Computed values

crystal; symmetry; case; method; remark; result
trigonal Ta2N; P-31m; interstitial oxygen (O_i), ground-state site, O source gas: O2; RPBE on rescaled r²SCAN geometries; not checked against measurements; "solution energy E_sol excluding zero-point energy -1.06 eV; energy of solution corrected for zero-point vibrations using r2SCAN frequencies -1.03 eV"
TaC; Fm-3m; Mo on Ta's site; RPBE on r²SCAN geometries; not checked against measurements; solution energy of Mo relative to bulk Mo and bulk Ta 1.50 eV